PET-OMAD-S (machine-learned potential) run on HfTa2Nb2C5 in P1, Cm order finished: volume = 11.2 Å³/atom
LDA run on rhombohedral Bi2SnS6 in R3, rhombohedral, +2% biaxial strain in (0001), no Poisson relaxation finished: calculated band gap = 0.00 eV
LDA run on 2H-Si0.5Ge0.5, (0001) in-plane biaxial strain of +1.5% (remark: doubtful: the gap is so narrow that the bands may be crossed or inverted) finished: calculated smallest direct gap = 0.079 eV
GLLB-SC run on orthorhombic Al4GaInP6 in C222, orthorhombic, -0.75% uniaxial strain parallel to [010] finished: hole mass (harmonic mean over directions) = 0.348 m_e